Within rev-vdW-DF2, solid Re(C13H19)(CO)2 (C13H19 has SMILES C=CCCc1c(C)c(C)c(C)[c-]1C) (molecular crystal, space group P21/c, 4 formula units per primitive cell) is found to have a mean Re–C bond distance of 2.203 angstrom, a shortest O···H contact between neighbouring molecules of 2.38 angstrom, a shortest intermolecular hydrogen–hydrogen contact distance of 2.16 angstrom and a shortest C···H contact between neighbouring molecules of 2.76 angstrom.